First-principles data

[PBEsol, harmonic] cubic AlAuHf (F-43m), element: Au: root-mean-square displacement of Au along one axis at 298 K by PBEsol = 0.068 Å
[PBEsol, harmonic] tetragonal Au2Sc (I4/mmm), element: Au: root-mean-square displacement of Au along one axis at 298 K by PBEsol = 0.085 Å
[PBEsol, harmonic] hexagonal Al3Au2CuHf3 (P-62m), element: Au: root-mean-square displacement of Au along one axis at 298 K by PBEsol = 0.068 Å
[PBEsol, harmonic] tetragonal AuBe2Ta2 (P4/mbm), element: Au: root-mean-square displacement of Au along one axis at 298 K by PBEsol = 0.057 Å